Calculated properties

At the PET-OMat-S (machine-learned potential) level, Fe2 Mn1 Ni8 Pd1 [P4mm] shows a bulk modulus B of 143 GPa. At the DFT (r2SCAN) level, Pb1 Si5 Sn2 [P-42m] (in the Sn2GeSi5 lattice) shows a bulk modulus B of 94 GPa.